formula; space group; system; method; remark; result
Fe₂Al₃Si; Fd-3m; Ga substitutional on Al (Ga_{Al}), on 1 of 12 sublattice sites; optB86b-vdW; -; density of states within about 0.4 eV of the Fermi level 0.587 states/eV per atom
SrPtAl6; P4/mmm; neutral Pt vacancy, 32-atom cell; GGA-PBEsol; -; density of states within about 0.4 eV of the Fermi level 0.308 states/eV per atom
ThIr₂Ge₂; P4/nmm; -; GGA-PBEsol; -; density of states within about 0.4 eV of the Fermi level 0.509 states/eV per atom
TaWGeSi₃; P4mm; vanadium substitutional on W, on 1 of 4 sublattice sites; r2SCAN+SOC; -; density of states within about 0.4 eV of the Fermi level 0.248 states/eV per atom
YNiP; P6₃/mmc; neutral C interstitial (Cᵢ), calculated in a cell of 36 atoms; r²SCAN; -; density of states within about 0.4 eV of the Fermi level 0.434 states/eV per atom
Ta₂WN₃; P-6m2; neutral vacancy on the N sublattice (V_{N}) (next to 3 Ta and 3 W), calculated in a cell of 24 atoms; r2SCAN+SOC; -; density of states within about 0.4 eV of the Fermi level 0.226 states/eV per atom
V₂W₂CN₃; Fmm2; O substitutional on N (O_{N}) (next to 4 V and 2 W), on 1 of 9 sublattice sites; GGA-PBEsol; -; density of states within about 0.4 eV of the Fermi level 0.388 states/eV per atom
LiSrZnF6; P312; neutral F vacancy, 27-atom cell; GGA-PBEsol; -; density of states within about 0.4 eV of the Fermi level 0.564 states/eV per atom
cadmium germanium arsenide (CdGeAs₂); Cm; -; GGA-PBEsol; -; density of states within about 0.4 eV of the Fermi level 0.289 states/eV per atom
Pt₁₀In₅Ga; P2/m; -; GGA-PBEsol; -; "density of states within about 0.4 eV of the Fermi level 0.323 states/eV per atom; shear modulus (Hill average) 44.90 GPa; Young's modulus (Hill average) 125.0 GPa; highest zone-centre vibration of the computed cell 205.6 cm⁻¹; energy of mixing from Pt5Ga3 and Pt5In3 in the Pbam structure 0.202 meV/atom; Poisson's ratio (Hill average) 0.392"
Nb₂CSSe; P3m1; Si substitutional on C (Si_{C}), on 1 of 7 sublattice sites; r2SCAN+D3(BJ); -; density of states within about 0.4 eV of the Fermi level 0.286 states/eV per atom
Ba₂YbReO₆; Fm-3m; N substitutional on O (N_{O}), on 1 of 24 sublattice sites; v2-sregTM; -; density of states within about 0.4 eV of the Fermi level 0.471 states/eV per atom
CaAuZn₂; P2₁/m; -; SOGGA; -; density of states within about 0.4 eV of the Fermi level 0.491 states/eV per atom
Co₃Cu₃Al₈; P-1; neutral vacancy on the Co sublattice (V_{Co}) (13-fold site), calculated in a cell of 28 atoms; SOGGA11; doubtful: the average over energy may be far from the value at the Fermi level itself, and can even change the other way; density of states within about 0.4 eV of the Fermi level 0.377 states/eV per atom
Sr₂Ag₄In₃Al; P-4m2; neutral antisite Al on the Ag sublattice (Al_{Ag}) (site 3 of 3), calculated in a cell of 30 atoms; r²SCAN; -; density of states within about 0.4 eV of the Fermi level 0.462 states/eV per atom
WSn₃S₄Se₄; R3m; P substitutional on S (P_{S}) (next to 3 Sn), on 1 of 8 sublattice sites; r2SCAN+SOC; doubtful: the average over energy may be far from the value at the Fermi level itself, and can even change the other way; density of states within about 0.4 eV of the Fermi level 0.413 states/eV per atom
Ti₂RhCo₅; I4/mmm; Al substitutional on Co (Al_{Co}) (next to 8 Co and 4 Ti), on 1 of 20 sublattice sites; GGA-PBEsol; -; "density of states within about 0.4 eV of the Fermi level 1.245 states/eV per atom; spin polarisation near the Fermi level -9.35 %; largest spin moment on one atom 0.400 μB"
BaGe3; I4/mmm; neutral N interstitial, 32-atom cell; GGA-PBEsol; doubtful; density of states within about 0.4 eV of the Fermi level 0.364 states/eV per atom
Hf₄AgPd₃Cu₄; I4mm; -; optB86b-vdW; -; density of states within about 0.4 eV of the Fermi level 0.423 states/eV per atom
ZrCo₆Ge₆; Immm; Si substitutional on Ge (Si_{Ge}) (site 3 of 3), on 1 of 12 sublattice sites; r2SCAN+SOC; -; density of states within about 0.4 eV of the Fermi level 0.594 states/eV per atom
ZrRhAl5; P4/mmm; neutral Rh vacancy, 28-atom cell; HSE06; -; density of states within about 0.4 eV of the Fermi level 0.267 states/eV per atom
molybdenum diphosphide (MoP₂); Cmc2₁; Se substitutional on Mo (Se_{Mo}), on 1 of 12 sublattice sites; HISS; -; density of states within about 0.4 eV of the Fermi level 0.101 states/eV per atom
ZrIr₂Pd; P4/mmm; Sc substitutional on Zr (Sc_{Zr}), on 1 of 8 sublattice sites; GGA-PBEsol; -; density of states within about 0.4 eV of the Fermi level 0.685 states/eV per atom
Ru3CoAgAl5; Cm; Ir substituting for Ru (next to 1 Ag, 7 Al, 2 Co and 4 Ru), 1 in 9; r2SCAN+rVV10; -; "density of states within about 0.4 eV of the Fermi level 0.353 states/eV per atom; spin polarisation near the Fermi level -15.91 %; net spin moment of the cell 7.027 μB; largest spin moment on one atom 2.045 μB"